DFT results

With HSE06 on r2SCAN geometries, we obtain for an O atom (bonded to 1 In and 2 Ga; to 2 In and 2 Ga without the defect; 2.34 Å from the defect) at interstitial H (charge +1; as a hydroxyl; nearest metals Ga at 2.4 Å, Ga at 2.5 Å, Ga at 2.9 Å, In at 3.0 Å and Ga at 3.1 Å) in amorphous indium-gallium oxide (1:5 In:Ga) (remark: such values missed their lab check; a learned potential made the glass; includes a lasting rearrangement of the glass) a ¹⁷O quadrupolar coupling constant C_Q of 4.40 MHz.